[r2SCAN] Mg2Ni2AuZn5 [P4/mbm]: nearest neighbours (Ni–Zn) = 2.40 Å, nearest neighbours (Mg–Ni) = 2.57 Å, nearest neighbours (Au–Zn) = 2.72 Å
[r2SCAN] Ba2CaPd3O6 [Fmmm]: mean Bader charge (Ba) = 1.61 e, mean Bader charge (Ca) = 1.51 e, mean Bader charge (Pd) = 0.68 e, mean Bader charge (O) = -1.13 e
[r2SCAN] MgPd4Ag4 [I4/mmm]: unscreened plasma energy of free electrons = 6.37 eV, least unscreened plasma energy over polarisations = 6.29 eV, plasmonic quality −ε1/ε2 at 633 nm = 0.46, sunlight absorbed by an opaque piece = 34 %, daylight through a 10 nm film = 33 %, width of hyperbolic range = 0.00 eV
[r2SCAN shifted to the HSE06 gap] LaZnInS3 [Pnma]: refractive index at 589 nm (along a) = 2.98, refractive index at 589 nm (along b) = 2.95, refractive index at 589 nm (along c) = 3.21